DFT results

Compound & Space group & System & Functional & Remark & Result \\
\hline
Ca$_3$N$_2$ & P-3m1 & (10-11) surface, 8.9 Å film & DFT-LDA & - & valence band maximum below the vacuum level 2.7 eV \\
Zn$_3$S$_2$Te & P6$_3$mc & - & DD-RSH-CAM & - & theoretical maximum gap around the Fermi energy 1.614 eV; theoretical energy of the lowest unoccupied state relative to the highest occupied state 1.614 eV \\
V3S4 & P63/m & Cl substituting for S (4-fold site), 1 in 16 & OFR2 & - & D(E) averaged from about 0.4 eV below to about 0.4 eV above E$_F$ 0.493 states/eV per atom \\
Ru$_2$RhCo$_2$Al$_5$ & Pm & - & DFT (PBEsol) & - & D(E) averaged from about 0.4 eV below to about 0.4 eV above E$_F$ 0.516 states/eV per atom; mixing energy relative to Ru$_3$Co$_2$Al$_5$ and Rh$_3$Co$_2$Al$_5$ in the P2/m structure -17.41 meV per atom \\
CaOCl & - & neutral oxygen vacancy defect ($\mathrm{Vac_{O}}$) in a sheet, 24-atom cell & HISS & - & valence band maximum below the vacuum level 9.3 eV \\
BaCaZn & P4/nmm & (110) surface, 10.9 Å film & HSE12s & - & D(E) averaged from about 0.2 eV below to about 0.2 eV above E$_F$ 0.922 states/eV per atom \\
La$_3$Ag$_2$Al$_4$ & - & thin film exposing the (001) face, about 8 Å thick (on the ordered crystal's own axes), with Mg for the outermost Al & HSE12s & - & theoretical energy band gap 0.0 eV \\
In3Bi3TeSe5 & Cm & - & MACE-MPA-0 (machine-learned potential) & - & bulk modulus B$_0$ 29 GPa \\
Ta$_4$V$_2$Si$_5$ & C2/c & antimony-for-silicon substitution ($\mathrm{Sb_{Si}}$) (next to 3 Si, 5 Ta and 2 V), 1 in 20 & HSE06 hybrid DFT & - & ΔE$_{sub}$ 2.4 eV \\
EuMg$_2$Sb$_2$ & P-3m1 & ytterbium-for-europium substitution ($\mathrm{Yb_{Eu}}$), 1 in 6 & HSE06 hybrid DFT & - & D(E) averaged from about 0.4 eV below to about 0.4 eV above E$_F$ 0.008 states/eV per atom; net μ$_{spin}$ per cell 35 Bohr magnetons; maximum local spin moment 6.946 Bohr magnetons \\
ZrV2O7 & Pa-3 & Bi substituting for Zr, 1 in 4 & LDA+U & doubtful & net μ$_{spin}$ per cell 0.000 Bohr magnetons; maximum local spin moment 0.000 Bohr magnetons \\
Lu$_4$Pd$_3$PtSi$_4$ & C2 & - & r2SCAN meta-GGA & - & D(E) averaged from about 0.4 eV below to about 0.4 eV above E$_F$ 0.516 states/eV per atom; mixing energy relative to LuPtSi and LuPdSi in the I41md structure -0.266 meV per atom \\
EuBi2O4Br & P4/mmm & neutral Eu-on-Bi antisite, 32-atom cell, from the pure elements & r2SCAN meta-GGA & doubtful: it includes the strain energy of another functional's geometry & E$_{form}$ -4.2 eV \\
Cs3AgAuI & C2/c & - & HSE06 hybrid DFT & doubtful & directional harmonic mean hole mass ⟨1/m$_h$*⟩⁻¹ 1.121 m₀ \\
HfCoGe2 & P4/nmm & (100) surface, 11.3 Å film & DFT (PBEsol) & - & work function 4.3 eV \\
Sc$_2$GeTe & P6$_3$/mmc & - & MACE-MPA-0 (machine-learned potential) & - & bulk modulus B$_0$ 66 GPa \\
Mg$_5$ZnIn$_2$ & C2/m & tin-for-indium substitution ($\mathrm{Sn_{In}}$), 1 in 8 & r2SCAN meta-GGA & - & length of lattice vector a 6.258 Å; unit cell dimension b 6.265 Å; unit-cell parameter c 9.288 Å; ⟨d⟩ from the doped site to its 12 NNs 3.175 Å; volume change per atom 0.253 % \\
TiNbWAl & F-43m & neutral tungsten on the titanium site ($\mathrm{W_{Ti}}$), 32-atom cell, from the pure elements & DFT (PBEsol) & - & E$_{form}$ 1.3 eV \\
Ca$_4$Pt$_3$ & R-3m & (10-11) surface, 12.4 Å film & r2SCAN meta-GGA & - & surface energy per unit area 0.9 J m-2 \\
ScMnNi4 & F-43m & Cu substituting for Ni, 1 in 16 & DFT (PBEsol) & - & ΔE$_{sub}$ 0.3 eV \\
Sr$_2$PdZn$_3$Ga$_4$ & C222 & germanium-for-gallium substitution ($\mathrm{Ge_{Ga}}$) (site 2 of 3), 1 in 12 & OFR2 & - & D(E) averaged from about 0.4 eV below to about 0.4 eV above E$_F$ 0.416 states/eV per atom \\
ZrMnGe & I4/mmm & (100) surface, 11.3 Å film & HSE06 hybrid DFT & - & D(E) averaged from about 0.2 eV below to about 0.2 eV above E$_F$ 0.445 states/eV per atom; electron spin polarization in an energy window around E$_F$ -3.85 %; maximum local spin moment 4.532 Bohr magnetons \\
Ba$_2$Pt$_3$ & Cmce & (110) surface, 7.3 Å film & DFT (PBEsol) & - & work function 3.0 eV \\
La3RuIn & P63/mmc & - & HSEsol & - & theoretical energy band gap 0.0 eV \\